[r2SCAN with semicore states] In-Ga-O in the amorphous phase (In:Ga at. ratio 1:5), O atom (bonded to 1 In and 2 Ga at 1.87 to 2.12 Å), defect-free, quenched sample 1 (remark: such values missed their lab check; a learned potential made the glass): ¹⁷O quadrupolar coupling constant C_Q = 5.83 MHz